First-principles data

WC run on hexagonal Al3As2Sb (P6_3mc, hexagonal) finished: directionally averaged hole effective mass (harmonic mean) = 0.246 m_0
vdW-DF-C09 run on orthorhombic BaPbO2 (Pmc2_1, orthorhombic) (remark: doubtful) finished: directionally averaged hole effective mass (harmonic mean) = 0.497 m_0
GGA-PBEsol run on tetragonal AlNbO4 (I4_1md, tetragonal) finished: directionally averaged hole effective mass (harmonic mean) = 1.779 m_0, GH = 109.3 GPa, Young's modulus (Voigt–Reuss–Hill average) = 281.2 GPa, second-order elastic constant C11 = 422.7 GPa, second-order elastic constant C12 = 47.83 GPa
r2SCAN+rVV10 run on monoclinic SrMn2F6 (C2/m, monoclinic) (remark: not the ground state; doubtful) finished: directionally averaged hole effective mass (harmonic mean) = 8.277 m_0
GGA-PBEsol run on rhombohedral CsInF3 (R-3, rhombohedral) finished: directionally averaged hole effective mass (harmonic mean) = 1.286 m_0, highest zone-center phonon frequency of the computed cell = 452.2 cm⁻¹
GGA-PBEsol run on orthorhombic SrCaMgP2 (Cmc2_1, orthorhombic) finished: directionally averaged hole effective mass (harmonic mean) = 0.433 m_0, GH = 32.00 GPa, Young's modulus (Voigt–Reuss–Hill average) = 78.57 GPa, Poisson's ratio from the Hill-averaged bulk and shear moduli = 0.228, longitudinal sound velocity vl (polycrystalline) = 5.557 km/s
BLYP run on monoclinic ordered Cd0.75Zn0.25S (Cm, monoclinic) finished: directionally averaged hole effective mass (harmonic mean) = 0.351 m_0
GGA-PBEsol run on monoclinic LaBiO4 (C2/c, monoclinic) (remark: doubtful) finished: directionally averaged hole effective mass (harmonic mean) = 2.221 m_0
LDA run on trigonal Rb2KNb3O9 (P3m1, trigonal) (remark: doubtful) finished: directionally averaged hole effective mass (harmonic mean) = 1.706 m_0
WC run on monoclinic Pb3SSe2 (P2_1/m, monoclinic) (remark: doubtful: the gap is so narrow that the bands may be inverted) finished: directionally averaged hole effective mass (harmonic mean) = 0.106 m_0
r²SCAN run on monoclinic B8C4SeS3 (C2, monoclinic) finished: directionally averaged hole effective mass (harmonic mean) = 0.326 m_0, median photon energy hν for optical transitions = 7.549 eV, mixing energy relative to B2CS and B2CSe in the I-42d structure = 11.62 meV atom⁻¹
r2SCAN+D4 run on tetragonal LaAgOSe (P4/nmm, tetragonal) finished: directionally averaged hole effective mass (harmonic mean) = 0.529 m_0